{"compound": "Sr2PN", "space_group": "Cm", "method": "hybrid DFT (HSE06)", "remark": "doubtful: the cell and its end members may not have kept one structure", "enthalpy of mixing ΔH_mix from the C2/m end members SrN and SrP [meV per atom]": 117.9}
{"compound": "Sr4P3N", "space_group": "Cm", "method": "hybrid DFT (HSE06)", "remark": "doubtful: the cell and its end members may not have kept one structure", "enthalpy of mixing ΔH_mix from the C2/m end members SrN and SrP [meV per atom]": 8.348}